First-principles data

Q: What does DFT (r2SCAN) give for substitutional Ca on the Zr site adjacent to substitutional Hf on the Zr site (CaZr–HfZr) in m-zirconium(IV) oxide?
A: The lowest obtained energy ΔE_min at 4.56 Å defect spacing and charge -2, measured from the closest-pair configuration is 0.01 eV.

Q: What does DFT (r2SCAN) give for the (10-14) surface of SrZr(BO3)2 (R-3) (ending in O over O and SrZrB2O2)?
A: The occupied surface-state energy referenced to the valence band top is 0.81 eV and the isotropic part of the surface stress tensor (positive for tension) is 1.4 N/m.

Task: estimate the DFT (r2SCAN) result for a neutral Pu monovacancy (VPu) in PuTcB2 (Pnma) (plutonium-rich environment).
Answer: formation energy before relaxation 4.27 eV and change in net magnetisation 4.6 μB

Q: What does DFT (r2SCAN) give for substitutional O on the P site adjacent to substitutional Si on the In site (OP–SiIn) in zinc-blende indium monophosphide?
A: The lowest obtained energy ΔE_min at 4.9 Å defect spacing and charge +2, measured from the closest-pair configuration is 0.19 eV.

Task: estimate the r2SCAN with HSE06 band edges result for a Cu monovacancy (VCu) in AgCuAl2S4 (I-42m).
Answer: E(0/−) - E_VBM 0.25 eV and E_CBM - E(0/−) 2.33 eV

Q: What does hybrid DFT (HSE06) give for the Si self-interstitial (Si_i) in diamond cubic elemental silicon (Fd-3m) (remark: shallow levels aren't counted)?
A: The highest thermodynamically stable charge state is 2 e and the lowest stable charge state is -1 e.

Task: estimate the r2SCAN+rVV10 with HSE06 band edges result for Hg on P's site in Na4HgP2 (R-3m) (in the growth that favours it most) (remark: further charges may be stable).
Answer: formation energy E_f of the defect with charge +3 for a Fermi level at the top of the valence band 1.19 eV, formation energy E_f of the defect with charge +2 for a Fermi level at the top of the valence band 0.97 eV, formation energy E_f of the defect with charge +1 for a Fermi level at the top of the valence band 0.62 eV and formation energy E_f of the defect with charge -1 for a Fermi level at the top of the valence band 3.02 eV

Task: estimate the r2SCAN+rVV10 with HSE06 band edges result for substitutional As on the Se site (AsSe) in barium diselenide (BaSe2) (C2/c) (under the most favorable growth conditions for the defect).
Answer: formation energy E_f of the defect with charge +1 for a Fermi level at the top of the valence band 1.35 eV, formation energy E_f of the defect with charge 0 for a Fermi level at the top of the valence band 1.64 eV and formation energy E_f of the defect with charge -1 for a Fermi level at the top of the valence band 2.78 eV

Task: estimate the r2SCAN+rVV10 with HSE06 band edges result for substitutional Mg on the Nd site (MgNd) in TlNdS2 (R-3m) (under the most favorable growth conditions for the defect).
Answer: formation energy E_f of the defect with charge +1 for a Fermi level at the top of the valence band 1.64 eV, formation energy E_f of the defect with charge 0 for a Fermi level at the top of the valence band 1.03 eV and formation energy E_f of the defect with charge -1 for a Fermi level at the top of the valence band 1.04 eV

Q: What does r2SCAN with HSE06 band edges give for the Ag self-interstitial (Ag_i) in tetragonal silver gallium disulfide (under the most favorable growth conditions for the defect)?
A: The midgap formation energy is 1.32 eV.

Q: What does r2SCAN with HSE06 band edges give for substitutional N on the S site (NS) in ordered Sc2Se0.5S2.5 (C2/m) (Wyckoff position 4i (0.34, 0, 0.67), at the chemical potential limit that most favours the defect)?
A: The midgap formation energy is 1.85 eV.

Q: What does r2SCAN with HSE06 band edges give for a S monovacancy (VS) in indium(II) sulfide (InS) (Pnnm)?
A: The E(2+/0) - E_VBM is 1.15 eV, the E_CBM - E(2+/0) is 1.05 eV, the E(0/−) - E_VBM is 1.71 eV, the E_CBM - E(0/−) is 0.49 eV, the E(−/2−) - E_VBM is 1.92 eV and the E_CBM - E(−/2−) is 0.28 eV.